Calculations on rhombohedral InAl2 intermetallic (R-3m, No. 166) with LDA+SOC yield a D(E) averaged from about 0.2 eV below to about 0.2 eV above EF of 0.383 states/eV per atom.
With GGA-PBEsol, we obtain for tetragonal GaAlMn2LaC (P4mm, No. 99) a D(E) averaged from about 0.2 eV below to about 0.2 eV above EF of 0.516 states/eV per atom, an electron spin polarization in an energy window around EF of -23.39 %, a polycrystalline shear modulus in the Voigt-Reuss-Hill approximation of 103.5 GPa, a VRH Young's modulus of 250.1 GPa, an elastic constant C11 of 318.6 GPa and an elastic constant C12 of 94.51 GPa.
Calculations on YGaH6 (R-3m) (-1% biaxial strain in the (0001) plane) with HISS yield a D(E) averaged from about 0.2 eV below to about 0.2 eV above EF of 0.033 states/eV per atom, an elastic strain energy of 1.003 meV/atom and a mean in-plane normal stress in the tension-positive convention of -1.943 GPa.
With r²SCAN, we obtain for Mg3Au2Zn (Cmmm) a D(E) averaged from about 0.2 eV below to about 0.2 eV above EF of 0.268 states/eV per atom, a Drude plasma energy ħω_p averaged over directions of 8.037 eV and a direction-averaged ρλ of 10.05 10⁻¹⁶ Ω m².
With r2SCAN+rVV10, we obtain for hexagonal Hf2GeN (P63/mmc, No. 194) (keeping the Ti2GeN lattice) a D(E) averaged from about 0.2 eV below to about 0.2 eV above EF of 0.275 states/eV per atom.
With r2SCAN+SOC, we obtain for TaNb2RuN4 (Pmm2) a D(E) averaged from about 0.2 eV below to about 0.2 eV above EF of 0.292 states/eV per atom.
Calculations on Hf4ZnGaN2 (P-6m2) with rVV10 yield a D(E) averaged from about 0.2 eV below to about 0.2 eV above EF of 0.316 states/eV per atom.
Calculations on cubic Mn2CoGa intermetallic (F-43m, No. 216) (+2.4% isotropic strain within the (001) plane) with r²SCAN yield a D(E) averaged from about 0.2 eV below to about 0.2 eV above EF of 0.286 states/eV per atom, a ⟨vF⟩ of 5.944 10⁵ m/s, an electron spin polarization in an energy window around EF of 51.31 %, a highest spin magnetic moment among all atomic sites of 3.679 μ_B, an elastic strain energy of 3.698 meV/atom and a mean in-plane normal stress in the tension-positive convention of 2.076 GPa.